| crystal | symmetry | case | functional | remark | calculated band gap E_g [eV] |
|---|---|---|---|---|---|
| Hf2Zr2Se3S5 | - | two-dimensional crystal | PBEsol | - | 0.7 |
| AlGaAs2 | Cm | (010) face, 11.9 Å film | HSE06@PBE | - | 2.0 |
| Li2TaNbO6 | R-3 | - | HSE06@PBE | doubtful: the cell's symmetry or starting geometry may have kept it from a lower structure | 4.7 |
| Sc4AlInN6 | Cmmm | (010) face, 20.2 Å film | HSE06 | - | 1.5 |